Computed values

Be on Ta's site in amorphous Ta39Al14N47, mean over sites; r²SCAN (remark: a learned potential made the glass); magnetic moment per Be atom 0 μ_B; NN distance around Be 1.66 Å
Be_i in amorphous Zr41Si11N48, largest interstitial voids as initial sites, relaxed, arithmetic mean over sites; r²SCAN (remark: a learned potential made the glass); Be magnetic moment at the energy minimum 0 μ_B; nearest-neighbour distance from Be at its equilibrium position 1.66 Å